Simulation summary

With GGA-PBEsol, we obtain for the point defect Sb_In in indium arsenide (InAs) (q = +2) (remark: the host's gap nearly or wholly closes in this functional) a harmonic antimony–arsenic stretch constant for the 4 closest arsenic atoms of 4.9 eV/Å².